Simulation summary

r2SCAN+U+rVV10 shifted to the HSE06 gap gives NaMnInBr<sub>4</sub> [P2<sub>1</sub>/m] a RI at 589 nm (along b) of 1.98, a refractive index n at 5° from [100] (λ = 589 nm) of 2.03 and a n (λ = 589 nm, E nearly ⊥ ab) of 2.10.
r2SCAN+rVV10 shifted to the HSE06 gap predicts that MnIn<sub>2</sub>SeS<sub>3</sub> [P1] has a n (λ = 589 nm, E at 53° to c) of 2.55, a refractive index at 589 nm in a direction 37° from the b axis of 2.58 and a n (λ = 589 nm, E at 38° to c) of 2.60.
r2SCAN+rVV10 shifted to the HSE06 gap predicts that C<sub>16</sub>H<sub>12</sub>Br<sub>2</sub>N<sub>4</sub>O [Fdd2] has a refractive index at 589 nm for light polarized along a of 1.99, a RI at 589 nm (along b) of 2.18 and a refractive index along the c axis at 589 nm of 1.77.
r2SCAN shifted to the HSE06 gap predicts that La<sub>6</sub>ZnGe<sub>2</sub>S<sub>14</sub> [P3] has an ordinary-ray index of refraction at a wavelength of 589 nm of 2.68 and a refractive index along the c axis at 589 nm of 2.67.
r2SCAN shifted to the HSE06 gap gives Fr<sub>3</sub>(B<sub>12</sub>H<sub>12</sub>)Cl [R-3m] an ordinary-ray index of refraction at a wavelength of 589 nm of 1.79 and a refractive index along the c axis at 589 nm of 1.78.
r2SCAN+rVV10 shifted to the HSE06 gap gives C<sub>7</sub>H<sub>5</sub>N<sub>3</sub>O<sub>2</sub> [P-1] a refractive index n at 32° from [100] (λ = 589 nm) of 1.50, a refractive index at 589 nm in a direction 36° from the b axis of 1.93 and a n (λ = 589 nm, E at 17° to c) of 2.31.
r2SCAN+U shifted to the HSE06 gap gives Ba2Ni(BO3)2 [C2/m] a n (λ = 589 nm, E nearly ⊥ ab) of 1.78, a refractive index n at 9° from [100] (λ = 589 nm) of 1.87 and a refractive index at 589 nm in a direction 8° from the b axis of 1.88.
r2SCAN shifted to the HSE06 gap gives Sr<sub>2</sub>CeNpN<sub>4</sub> [P2/m] a refractive index n at 4° from [100] (λ = 589 nm) of 2.19, a n (λ = 589 nm, E nearly ⊥ ab) of 2.44 and a RI at 589 nm (along b) of 2.86.
r2SCAN+rVV10 shifted to the HSE06 gap gives Cs2KUSe4 [P2/m] a refractive index n at 53° from [100] (λ = 589 nm) of 2.26, a n (λ = 589 nm, E at 36° to c) of 2.49 and a RI at 589 nm (along b) of 2.64.
r2SCAN shifted to the HSE06 gap predicts that LiAc2TcO6 [P21/c] has a refractive index at 589 nm in a direction 53° from the b axis of 0.19, a n (λ = 589 nm, E at 25° to c) of 1.22 and a refractive index at 589 nm in a direction 45° from the b axis of 2.40.
r2SCAN shifted to the HSE06 gap gives CsPuSnF<sub>6</sub> [P1] a refractive index n at 15° from [100] (λ = 589 nm) of 1.56, a n (λ = 589 nm, E at 46° to c) of 1.57 and a refractive index at 589 nm in a direction 20° from the b axis of 1.59.
r2SCAN shifted to the HSE06 gap + SOC predicts that Li<sub>2</sub>PbGeS<sub>4</sub> [I-42m] has an ordinary-ray index of refraction at a wavelength of 589 nm of 3.06 and a refractive index along the c axis at 589 nm of 2.95.
r2SCAN+rVV10 shifted to the HSE06 gap gives C<sub>18</sub>H<sub>17</sub>N<sub>3</sub>OS [P-1] a refractive index n at 54° from [100] (λ = 589 nm) of 1.55, a refractive index n at 38° from [100] (λ = 589 nm) of 2.01 and a refractive index at 589 nm in a direction 40° from the b axis of 2.21.
r2SCAN shifted to the HSE06 gap gives LiYW<sub>2</sub>O<sub>8</sub> [P2/c] a RI at 589 nm (along b) of 2.07, a RI at 589 nm (almost normal to the bc plane) of 2.11 and a n (λ = 589 nm, E at 8° to c) of 2.18.
r2SCAN shifted to the HSE06 gap predicts that Sr<sub>3</sub>MgGe<sub>2</sub>O<sub>8</sub> [C2/c] has a refractive index at 589 nm for light polarized along a of 1.78, a RI at 589 nm (along b) of 1.79 and a refractive index along the c axis at 589 nm of 1.80.
r2SCAN shifted to the HSE06 gap gives K2PtS2 [Immm] a refractive index at 589 nm for light polarized along a of 2.73, a RI at 589 nm (along b) of 2.35 and a refractive index along the c axis at 589 nm of 2.00.